First-principles data

Q: What does DFT-PBEsol give for Ga3AlBAs5 (R3m) (remark: without LO-TO splitting)?
A: The highest Γ-point phonon frequency is 606 1/cm.

Q: What does r2SCAN+rVV10 give for YHfNO2 (I212121)?
A: The directionally averaged hole effective mass (harmonic mean) is 1.028 mₑ.

Q: What does DFT-PBEsol give for Pb$_2$OSe (P4/nmm, #129)?
A: The formation energy from the elements is -0.65 eV/atom.

Task: estimate the DFT-PBEsol result for SnC (R3m).
Answer: formation energy from the elements 0.75 eV/atom

Task: estimate the vdW-DF3-opt2 result for BaSr4Y4 (I4/mmm).
Answer: cell volume per atom 40.1 Å3/atom

Task: estimate the GW (G0W0 from HSE06) result for NaGaCl$_3$Br (Cm, #8).
Answer: calculated electronic band gap 7.29 eV

Q: What does DFT (r2SCAN) give for LuScCu$_2$O$_2$Se$_2$ (P4mm, #99) (-4.5% uniaxial strain along [110])?
A: The a is 3.696 angstrom, the cell length c is 8.849 angstrom, the density ρ is 7.390 g/cm^3, the mean nearest-neighbor separation is 2.305 angstrom, the shortest O–neighbor distance in the first coordination shell is 2.093 angstrom and the maximum first-shell O–neighbour separation r$_{max}$ is 2.186 angstrom.

Q: What does DFT (r2SCAN) give for Cr$_7$Sn (Pm$\bar{3}$, #200)?
A: The density ρ is 7.937 g/cm^3, the mean nearest-neighbor separation is 2.153 angstrom, the a is 4.657 angstrom and the average Sn-site bond length (12 nearest neighbors) is 2.680 angstrom.